MnNi7 in Fm-3m, at 4 GPa by PBEsol+DMFT -> largest lasting moment of a d shell in the paramagnet 3.487 μB, largest instantaneous moment of a d shell 3.654 μB
Fe1 Te4 Ti2 in C2/m, no. 12 by PBEsol+DMFT -> largest lasting moment of a d shell in the paramagnet 0.667 μB, largest instantaneous moment of a d shell 1.762 μB, mass enhancement of the quasiparticles 1.500
Fe3C in P6322, -1.5% biaxial strain in the (0001) plane by PBEsol+DMFT -> largest lasting moment of a d shell in the paramagnet 0.991 μB, largest instantaneous moment of a d shell 2.011 μB, mass enhancement of the quasiparticles 2.371
Ga1 Mn2 Ru1 in P4/mmm, no. 123, on the lattice of Mn2FeGa by PBEsol+DMFT -> largest lasting moment of a d shell in the paramagnet 2.256 μB, largest instantaneous moment of a d shell 2.792 μB
TiRhCoTl in F-43m by PBEsol+DMFT -> largest lasting moment of a d shell in the paramagnet 0.786 μB, largest instantaneous moment of a d shell 1.566 μB, mass enhancement of the quasiparticles 2.162
Mg2 Mn1 S8 Sc3 in R3̄m, no. 166 by PBEsol+DMFT -> largest lasting moment of a d shell in the paramagnet 3.846 μB, largest instantaneous moment of a d shell 3.984 μB
TaMoIr2Co4 in Amm2 by PBEsol+DMFT -> largest lasting moment of a d shell in the paramagnet 0.329 μB, largest instantaneous moment of a d shell 1.772 μB, mass enhancement of the quasiparticles 1.517
Be1 Mn1 S4 Zn2 in I4̄2m, no. 121 by PBEsol+DMFT -> largest lasting moment of a d shell in the paramagnet 4.784 μB, largest instantaneous moment of a d shell 4.806 μB
Co4 Mn1 Ti1 in F4̄3m, no. 216 by PBEsol+DMFT -> largest lasting moment of a d shell in the paramagnet 3.554 μB, largest instantaneous moment of a d shell 3.709 μB
Cr1 N5 Ta3 V1 in R3m, no. 160 by PBEsol+DMFT -> largest lasting moment of a d shell in the paramagnet 2.460 μB, largest instantaneous moment of a d shell 2.786 μB
Au1 Cr1 S2 in P2/c, no. 13 by PBEsol+DMFT (remark: not the ground state) -> largest lasting moment of a d shell in the paramagnet 3.052 μB, largest instantaneous moment of a d shell 3.276 μB
Ba2 Fe1 O6 Ru1 in Fm3̄m, no. 225, -0.75% uniaxial strain along [111] by PBEsol+DMFT -> largest lasting moment of a d shell in the paramagnet 4.625 μB, largest instantaneous moment of a d shell 4.662 μB
NaMnBi in P4/nmm by PBEsol+DMFT -> largest lasting moment of a d shell in the paramagnet 4.728 μB, largest instantaneous moment of a d shell 4.758 μB
Hf1 Mn2 Sb2 in I4/mmm, no. 139 by PBEsol+DMFT -> largest lasting moment of a d shell in the paramagnet 3.440 μB, largest instantaneous moment of a d shell 3.599 μB
TaMoCo3Cu in R3m by PBEsol+DMFT (remark: doubtful: the result may owe much to the strain of another method's geometry) -> largest lasting moment of a d shell in the paramagnet 0.523 μB, mass enhancement of the quasiparticles 1.639
Ru9 Sc1 Y2 in R3̄m, no. 166 by PBEsol+DMFT -> largest lasting moment of a d shell in the paramagnet 0.294 μB, largest instantaneous moment of a d shell 1.593 μB, mass enhancement of the quasiparticles 1.285
Hf1 Pt4 Sb4 Ti2 in C2, no. 5 by PBEsol+DMFT -> largest lasting moment of a d shell in the paramagnet 0.054 μB, largest instantaneous moment of a d shell 1.580 μB
A15 Ti3Ir in Pm-3n by PBEsol+DMFT -> largest lasting moment of a d shell in the paramagnet 0.203 μB, largest instantaneous moment of a d shell 1.632 μB, mass enhancement of the quasiparticles 1.194
Hf2 Mn1 Se4 in C2/m, no. 12, on the lattice of Hf2MnS4 by PBEsol+DMFT -> largest lasting moment of a d shell in the paramagnet 3.712 μB, largest instantaneous moment of a d shell 3.821 μB
Co2 Cu1 In2 in I4/mmm, no. 139, -1.2% uniaxial strain along [100] by PBEsol+DMFT -> largest lasting moment of a d shell in the paramagnet 0.986 μB, largest instantaneous moment of a d shell 1.611 μB, mass enhancement of the quasiparticles 3.083
Fe5Al4Ge in P4/mmm by PBEsol+DMFT -> largest lasting moment of a d shell in the paramagnet 0.585 μB, largest instantaneous moment of a d shell 1.724 μB, mass enhancement of the quasiparticles 1.618
Ge2 Ta1 V1 Zr2 in Immm, no. 71 by PBEsol+DMFT -> largest lasting moment of a d shell in the paramagnet 0.220 μB, largest instantaneous moment of a d shell 1.826 μB, mass enhancement of the quasiparticles 1.112
potassium hexachlororuthenate(IV) in P3̄m1, no. 164 by PBEsol+DMFT -> largest lasting moment of a d shell in the paramagnet 1.726 μB, largest instantaneous moment of a d shell 2.113 μB
G-phase MnAl₁₂, at 20 GPa by PBEsol+DMFT -> largest lasting moment of a d shell in the paramagnet 0.099 μB, largest instantaneous moment of a d shell 1.822 μB, mass enhancement of the quasiparticles 1.056
Co1 Fe6 Ni1 in Cmmm, no. 65, +2.25% shear strain between [010] and [100] by PBEsol+DMFT -> largest lasting moment of a d shell in the paramagnet 2.067 μB, largest instantaneous moment of a d shell 2.495 μB
Mo1 Se4 Ti1 in Cmm2, no. 35 by PBEsol+DMFT -> largest lasting moment of a d shell in the paramagnet 0.320 μB, largest instantaneous moment of a d shell 1.797 μB, mass enhancement of the quasiparticles 1.188
Ga3 Pd1 Sr2 in P6̄m2, no. 187 by PBEsol+DMFT -> largest lasting moment of a d shell in the paramagnet 0.021 μB, largest instantaneous moment of a d shell 0.612 μB, mass enhancement of the quasiparticles 1.002
Au1 Ni2 Zn9 in P4/mmm, no. 123 by PBEsol+DMFT -> largest lasting moment of a d shell in the paramagnet 0.040 μB, largest instantaneous moment of a d shell 0.871 μB, mass enhancement of the quasiparticles 1.084
Co1 Mn2 Pt1 in I4̄m2, no. 119 by PBEsol+DMFT -> largest lasting moment of a d shell in the paramagnet 3.717 μB, largest instantaneous moment of a d shell 3.849 μB
bcc iron in Im3̄m, no. 229, +3% biaxial strain in the (110) plane, other dimensions held by PBEsol+DMFT -> largest lasting moment of a d shell in the paramagnet 1.821 μB, largest instantaneous moment of a d shell 2.374 μB
Zn2NiO3 in P-3m1 by PBEsol+DMFT -> largest lasting moment of a d shell in the paramagnet 1.884 μB, largest instantaneous moment of a d shell 1.913 μB
NbVI6 in P-31m, -0.75% uniaxial strain along [11-20] by PBEsol+DMFT -> largest lasting moment of a d shell in the paramagnet 2.855 μB, largest instantaneous moment of a d shell 3.051 μB